{"compound": "rhenium (Re)", "space_group": "P6₃/mmc, no. 194", "system": "bound vacancy–hydrogen pair, H adjacent to 3 Re", "method": "r²SCAN", "shortest H-Re distance [Å]": 1.91, "distance of H from the nearest ideal Re site (a vacated one) [Å]": 1.20}